Computed values

r2SCAN+rVV10 run on lead zirconium oxide (PbZrO3) (No. 148), in the unit cell of CaZrO3 finished: computed band gap = 3.0 eV
r2SCAN run on Be2C3 (No. 58) finished: volume = 8 Å³ per atom